Calculated properties

We ran transition-state theory on optB88-vdW//r2SCAN+rVV10 on WCl5 adsorbed on a full inhibitor layer of acetic acid (bound by AcOH → C2H3O2* + ½ H2; 5.6 per nm²) on TiN(100) (clean surface) (1.78 nm² cell, gas at 10 Pa) (remark: not checked against measurements; each molecule is taken to wait as the bound ion; the adsorbed precursor is ionized, so this holds only at about one per cell; with estimated vibrations) and found that its base-10 logarithm of the equilibrium fractional coverage of the intact adsorbate at 400 °C, without reactions is -4.0. When tris(acetylacetonato)ruthenium adsorbed on a full inhibitor layer of bis(dimethylamino)dimethylsilane (bound by SiMe2(NMe2)2 + H* → SiC4H12N* + C2H7N; 2.1 per nm²) on amorphous SiO$_{2}$ film surface with an areal OH density of 4.1/nm² (1.45 nm² cell, gas at 10 Pa) is calculated with transition-state theory on rev-vdW-DF2//r2SCAN+rVV10 (remark: not checked against measurements; crowded by its periodic images; one patch of a glass that a learned potential made; the slab has a lower form; with estimated vibrations), the base-10 logarithm of the equilibrium fractional coverage of the intact adsorbate at 250 °C, without reactions is -8.4. We ran transition-state theory on rev-vdW-DF2//r2SCAN+rVV10 on bis(cyclopentadienyl)dihydridomolybdenum adsorbed on a full inhibitor layer of (dimethylamino)trimethylsilane (bound by SiMe3(NMe2) → SiC5H14N* + ½ H2; 2.0 per nm²), less one molecule per cell, on pristine W(110) (1.48 nm² cell, gas at 10 Pa) (remark: not checked against measurements; with estimated vibrations) and found that its base-10 logarithm of the equilibrium fractional coverage of the intact adsorbate at 250 °C, without reactions is 0.0. When MoF6 adsorbed on a-Al$_{2}$O$_{3}$ with 7.2 F/nm² (1.11 nm² cell, gas at 10 Pa) is calculated with transition-state theory on optB88-vdW//r2SCAN+rVV10 (remark: not checked against measurements; a lower, reacted state exists; includes a rearrangement of the surface; one patch of a glass that a learned potential made; the slab has a lower form), the base-10 logarithm of the equilibrium fractional coverage of the intact adsorbate at 250 °C, without reactions is 0.0. When MoO2Cl2 adsorbed on a full inhibitor layer of dichlorodimethylsilane (bound by SiMe2Cl2 + H* → SiC2H6Cl* + HCl; 2.6 per nm²), less one molecule per cell, on a-Si$_{3}$N$_{4}$ with 4.3 NH$_{2}$/nm² and 4.3 NH/nm² (1.16 nm² cell, gas at 10 Pa) is calculated with transition-state theory on optB88-vdW//r2SCAN+rVV10 (remark: not checked against measurements; one patch of a glass that a learned potential made; the slab has a lower form; with estimated vibrations), the base-10 logarithm of the equilibrium fractional coverage of the intact adsorbate at 400 °C, without reactions is -4.8. When tetrakis(dimethylamido)hafnium adsorbed on a full inhibitor layer of acetylacetone (enol) (bound by Hacac → C5H7O2* + ½ H2; 2.7 per nm²) on pristine Cu(111) (1.48 nm² cell, gas at 10 Pa) is calculated with transition-state theory on optB88-vdW//r2SCAN+rVV10 (remark: not checked against measurements; includes a rearrangement of the surface; the inhibitors move aside, over an unknown barrier; with estimated vibrations), the base-10 logarithm of the equilibrium fractional coverage of the intact adsorbate at 250 °C, without reactions is -3.9. When (3-aminopropyl)triethoxysilane adsorbed on amorphous HfO$_{2}$ film surface with an areal OH density of 6.7/nm² (1.19 nm² cell, gas at 10 Pa) is calculated with transition-state theory on optB88-vdW//r2SCAN+rVV10 (remark: not checked against measurements; one patch of a glass that a learned potential made), the base-10 logarithm of the equilibrium fractional coverage of the intact adsorbate at 250 °C, without reactions is 0.0. When (cyclopentadienyl)tris(dimethylamido)hafnium adsorbed on a full inhibitor layer of butylamine (bound by BuNH2 → C4H10N* + ½ H2; 2.5 per nm²) on bare Ru(0001) (1.57 nm² cell, gas at 10 Pa) is calculated with transition-state theory on optB88-vdW//r2SCAN+rVV10 (remark: not checked against measurements; with estimated vibrations), the base-10 logarithm of the equilibrium fractional coverage of the intact adsorbate at 250 °C, without reactions is -5.6. When HfCl4 adsorbed on a full inhibitor layer of (dimethylamino)trimethylsilane (bound by SiMe3(NMe2) → SiC5H14N* + ½ H2; 2.0 per nm²), less one molecule per cell, on pristine Co(0001) (1.47 nm² cell, gas at 10 Pa) is calculated with transition-state theory on r2SCAN+rVV10 (remark: not checked against measurements; with estimated vibrations), the base-10 logarithm of the equilibrium fractional coverage of the intact adsorbate at 250 °C, without reactions is 0.0. When trichloro(cyclopentadienyl)hafnium adsorbed on Si(100)-(2×1), with one H on each dimer atom (1.18 nm² cell, gas at 10 Pa) is calculated with transition-state theory on HSE06-D3(BJ)//r2SCAN+rVV10 (remark: not checked against measurements), the base-10 logarithm of the equilibrium fractional coverage of the intact adsorbate at 250 °C, without reactions is -8.0. When H2 adsorbed on a full inhibitor layer of butanethiol (bound by BuSH + OH* → C4H9S* + H2O; 3.0 per nm²) on hydroxylated m-ZrO$_{2}$(-111), bridging OH coverage 4.5 nm⁻² (1.33 nm² cell, gas at 10 Pa) is calculated with transition-state theory on r2SCAN+rVV10 (remark: this method missed its lab check on layers' densities and losses; the reference surface relaxed to a lower form), the base-10 logarithm of the equilibrium fractional coverage of the intact adsorbate at 250 °C, without reactions is -9.2. When tricarbonyl(trimethylenemethane)ruthenium adsorbed on a full inhibitor layer of butanethiol (bound by BuSH + OH* → C4H9S* + H2O; 2.7 per nm²) on amorphous TiO$_{2}$ film surface with an areal OH density of 4.1/nm² (1.46 nm² cell, gas at 10 Pa) is calculated with transition-state theory on HSE06-D3(BJ)//r2SCAN+rVV10 (remark: not checked against measurements; one patch of a glass that a learned potential made; with estimated vibrations), the base-10 logarithm of the equilibrium fractional coverage of the intact adsorbate at 250 °C, without reactions is -6.5. We ran transition-state theory on optB88-vdW//r2SCAN+rVV10 on tetrakis(dimethylamido)hafnium adsorbed on a full inhibitor layer of aniline (bound by aniline + OH* → C6H6N* + H2O; 3.9 per nm²) on amorphous Ta$_{2}$O$_{5}$ film surface with an areal OH density of 4.7/nm² (1.27 nm² cell, gas at 10 Pa) (remark: not checked against measurements; one patch of a glass that a learned potential made; the slab has a lower form; with estimated vibrations) and found that its base-10 logarithm of the equilibrium fractional coverage of the intact adsorbate at 250 °C, without reactions is -6.4. When acetylacetone (enol) adsorbed on amorphous MoO$_{3}$ with an OH density of 4.1 nm⁻², as a model of native Mo oxide (1.46 nm² cell, gas at 10 Pa) is calculated with transition-state theory on ωB97M-V//r2SCAN+rVV10 (remark: not checked against measurements; a structure isn't fully relaxed; one patch of a glass that a learned potential made), the base-10 logarithm of the equilibrium fractional coverage of the intact adsorbate at 250 °C, without reactions is -5.8. When MoCl5 adsorbed on a full inhibitor layer of (dimethylamino)trimethylsilane (bound by SiMe3(NMe2) → SiC3H9* + C2H6N*; 1.3 per nm²) on bare C54-TiSi2(001) (1.57 nm² cell, gas at 10 Pa) is calculated with transition-state theory on rev-vdW-DF2//r2SCAN+rVV10 (remark: not checked against measurements; the slab has a lower form; with estimated vibrations), the base-10 logarithm of the equilibrium fractional coverage of the intact adsorbate at 400 °C, without reactions is 0.0. When MoO2Cl2 adsorbed on a full inhibitor layer of acetic acid (bound by AcOH + OH* → C2H3O2* + H2O; 3.4 per nm²) on a-WO$_{3}$ with 4.1 OH/nm² (W native oxide model) (1.46 nm² cell, gas at 10 Pa) is calculated with transition-state theory on ωB97M-V//r2SCAN+rVV10 (remark: not checked against measurements; one patch of a glass that a learned potential made; with estimated vibrations), the base-10 logarithm of the equilibrium fractional coverage of the intact adsorbate at 400 °C, without reactions is -7.3. We ran transition-state theory on rev-vdW-DF2//r2SCAN+rVV10 on bis(ethylcyclopentadienyl)ruthenium adsorbed on a full inhibitor layer of butylphosphonic acid (bound by BuPO3H2 + OH* → PC4H10O3* + H2O; 5.6 per nm²) on native copper oxide modeled as Cu$_{2}$O(100) with 5.6 bridging OH nm⁻² (1.43 nm² cell, gas at 10 Pa) (remark: not checked against measurements; crowded by its periodic images; with estimated vibrations) and found that its base-10 logarithm of the equilibrium fractional coverage of the intact adsorbate at 250 °C, without reactions is -10.8. When PCl3 adsorbed on dimerized (100) face of Si$_{0.5}$Ge$_{0.5}$ (2×1 reconstruction, every dimer atom singly Cl-terminated) (1.22 nm² cell, gas at 10 Pa) is calculated with transition-state theory on HSE06-D3(BJ)//r2SCAN+rVV10 (remark: not checked against measurements; one random arrangement of the alloy), the base-10 logarithm of the equilibrium fractional coverage of the intact adsorbate at 250 °C, without reactions is -9.0.